First-principles data

1. ScAuIn intermetallic (space group P63/mmc, #194), (11-20) surface plane, 9.5 Å film: hybrid DFT (HSE06) DOS near E_F (about ±0.2 eV) 0.548 states/eV per atom